Computed values

At the r2SCAN meta-GGA level, Y<sub>2</sub>Pt<sub>3</sub>AuGa<sub>4</sub> (No. 115) shows a lattice constant a of 4.216 angstrom and a c-axis length of 10.51 angstrom.
According to SevenNet-l3i5 (machine-learned potential), Mg2Ge2P3Sb (C2) has a VRH shear modulus G of 20.31 GPa, an E<sub>Hill</sub> of 54.34 GPa, a maximum zone-centre vibrational frequency of the computational cell of 349.1 cm^-1, a ν<sub>VRH</sub> of 0.337, an isotropic aggregate V<sub>P</sub> of 4.913 km s⁻¹ and an aggregate shear-wave velocity V<sub>S</sub> of 2.434 km s⁻¹.